[r²SCAN] TiVAu (P4/nmm): bulk modulus = 132 GPa
[r²SCAN] Heusler ZnNi2Ge: bulk modulus = 177 GPa
[r²SCAN] Al4Zn4La3 (Immm): bulk modulus = 69 GPa
[r²SCAN] Fe3Sn2Ge (P6/mmm): bulk modulus = 103 GPa
[r²SCAN] Pt3CaO6 (Cmmm): bulk modulus = 207 GPa
[r²SCAN] SrRh6B4 (P6/mmm): bulk modulus = 194 GPa
[r²SCAN] Cu4RhCa (F-43m): bulk modulus = 123 GPa
[r²SCAN] Mg4ZrPt5 (P4/mmm): bulk modulus = 136 GPa
[r²SCAN] AuBiO3 (Pbcm): bulk modulus = 89 GPa
[r²SCAN] Zr6Ni7Al16 (Fm-3m): bulk modulus = 142 GPa
[r²SCAN] Nd2(SO4)3 (C2/c): bulk modulus = 63 GPa
[r²SCAN] In3PdSr2 (Cm): bulk modulus = 46 GPa
[r2SCAN+U] Fe5K17O16 (Cm): bulk modulus = 46 GPa
[r²SCAN] RuTiBa2O6 (Fm-3m): bulk modulus = 184 GPa
[r²SCAN] V2MoAu (P4/mmm): bulk modulus = 186 GPa
[r²SCAN] SrCo4Ge6 (I-42m): bulk modulus = 129 GPa
[r²SCAN] Ca6Sb2ON (Fm-3m): bulk modulus = 63 GPa
[r²SCAN] Al7Ag2Y2La (R-3m): bulk modulus = 89 GPa
[r²SCAN] Sn2Ir3Sc2 (R3m): bulk modulus = 164 GPa
[r²SCAN] LaMn2Si2C (P4/mmm): bulk modulus = 112 GPa
[r²SCAN] PdGeF6 (R-3): bulk modulus = 36 GPa
[r²SCAN] InZr4 (Imma): bulk modulus = 96 GPa
[r²SCAN] Fe3IrAl4 (Pmmm): bulk modulus = 136 GPa
[r²SCAN] Sc3Y2S6 (C2/m): bulk modulus = 83 GPa
[r²SCAN] Hf2Ir3Al9 (Cmcm): bulk modulus = 163 GPa
[r²SCAN] Ag2As2O7 (C2/c): bulk modulus = 50 GPa
[r²SCAN] Ag2TiF7 (C2/c): bulk modulus = 51 GPa
[r2SCAN+rVV10] NiS2F2 (P-1): bulk modulus = 44 GPa
[r²SCAN] Co3Ni3S8 (R-3m): bulk modulus = 133 GPa
[r2SCAN+rVV10] C5H3AgO3 (P21/c): bulk modulus = 22 GPa
[r²SCAN] Ta3V8W (P3m1): bulk modulus = 220 GPa
[r²SCAN] NbBaAsO6 (P312): bulk modulus = 104 GPa